ScAlN2 in R3m, +0.5% uniaxial strain along [1-100] | PBEsol | average transverse strain: -0.142 %
InGa2P2As in P3m1 | PBE | mean atomic volume: 23.7 Å3/atom
In1 N2 Sc1 in P4/mmm, no. 123, -1% biaxial strain in the (001) plane | PBEsol | out-of-plane strain ε_⊥ for the (001) orientation: 0.844 %
Mg1 S1 Se1 Zn1 in P3m1, no. 156, at 6 GPa | LDA | harmonic mean of the directional hole effective masses: 0.506 mₑ
C3 Ta2 Ti1 in P3̄m1, no. 164, on the lattice of ZrTa2C3 | PBEsol | mean density of states in a window of roughly ±0.2 eV centred on E_F: 0.330 states/eV per atom | direction-averaged ω_p: 6.273 eV | free-carrier plasma energy in the ab plane: 6.237 eV | ħω_p,c: 6.346 eV | ρ_0λ averaged over transport directions: 9.277 10⁻¹⁶ Ω m² | resistivity–mean free path product in the basal plane: 9.341 10⁻¹⁶ Ω m²
hafnium mononitride in P6₃/mmc, no. 194, on the lattice of NbN | PBEsol | c-axis resistivity–mean free path product: 5.103 10⁻¹⁶ Ω m²
rock-salt barium sulphide, +1.5% biaxial strain in the (111) plane | revPBE | harmonic mean of the directional hole effective masses: 0.628 mₑ | elastic strain energy: 3.210 meV atom⁻¹ | mean in-plane stress (negative in compression): 0.986 GPa
K1 S2 Ti1 in P3̄m1, no. 164 | PET-MAD-S 1.6 (machine-learned potential) | mean atomic volume: 20.5 Å3/atom